Calculated properties

* triclinic C8H9IN2O3 (No. 2): HSE06+D3 (remark: doubtful) electron effective mass 3.42 m_e
* PbMoO4 (I41/a), at 16 GPa: TASK electron effective mass 0.97 m_e
* trigonal AlFeNaH6 (No. 149), (0001) plane strained biaxially by +1.5%: TASK electron effective mass 1.14 m_e
* pyrite-type SiN2, -2.4% uniaxial deformation along [001]: mBEEF electron effective mass 0.65 m_e
* MgGeO3 (Pbca): r2SCAN+D3(BJ)-ATM electron effective mass 0.39 m_e
* cubic ordered Ba0.5Sr0.5Zr0.5Ti0.5O3 (No. 216), +4.5% uniaxial deformation along [001]: GLLB-SC electron effective mass 0.84 m_e
* hexagonal ordered NaSe0.5S0.5 (No. 186), (10-10) plane strained biaxially by +1.6%: DFT (PBEsol) electron effective mass 0.32 m_e
* rhombohedral TaRbI6 (No. 166): DFT (PBEsol) (remark: doubtful: it relaxed to a cell whose proportions differ from the given one's by over 8%) electron effective mass 0.83 m_e
* tetragonal HfCa2O4 (No. 139): TASK (remark: doubtful) electron effective mass 0.54 m_e
* monoclinic AuScPbSe3 (No. 11): DFT (PBEsol) (remark: doubtful: the gap is so narrow that the bands may be inverted) electron effective mass 0.20 m_e
* RbAu2PSe4 (I222), +0.75% biaxial strain in the (001) plane: r2SCAN+SOC electron effective mass 0.75 m_e
* monoclinic Ag3P11 (No. 8): r2SCAN meta-GGA electron effective mass 0.51 m_e